Computed values

PBE run on (001)-oriented tetragonal gamma-LiAlO₂ surface, 14.1 Å thick layer finished: electron affinity = 2.36 eV
PBEsol run on Ag₂GaAlO₄ (P-3m1, no. 164), point defect Sn_Ga, sublattice concentration 1/4 finished: computed width of the largest electronic gap close to EF = 0.603 eV, computed E_LUMO − E_HOMO = 0.000 eV